Crystal & Symmetry & Theory & Remark & ω_max(Γ) [cm^-1] \\
\hline
GaAl2BAs4 & Cm, no. 8 & SevenNet-l3i5 (machine-learned potential) & without LO-TO splitting & 536 \\